Computed values

compound & case & functional & remark & ²⁷Al isotropic hyperfine coupling constant [MHz] & ²⁷Al anisotropic hyperfine constant b (A∥ = a + 2b) [MHz] \\
\hline
wurtzite AlN & substitutional Ag on the Al site ($\mathrm{Ag_{Al}}$), charge -1, spin 1/2, about C3v symmetry, nucleus: Al with 4 N at 1.89 to 1.91 Å, 7.09 Å from the atom with the most spin & HSE06 & the isotropic part lacks core polarization & 6.81 & 1.02 \\